Calculated properties

[r2SCAN+SOC] trigonal Zr6Al2P (P31m): DOS near EF (about ±0.4 eV) = 0.917 states/eV per atom
[HSE] Mg2MoPd9 (P4/mmm), neutral Pd vacancy (site 3 of 4), 48-atom cell: DOS near EF (about ±0.4 eV) = 0.460 states/eV per atom
[HSE] W4Mo3 (C2/m), neutral W vacancy (site 2 of 2), 28-atom cell: DOS near EF (about ±0.4 eV) = 0.422 states/eV per atom
[DFT-LDA] monoclinic Co2Ni2IrAl5 (C2/m): DOS near EF (about ±0.4 eV) = 0.489 states/eV per atom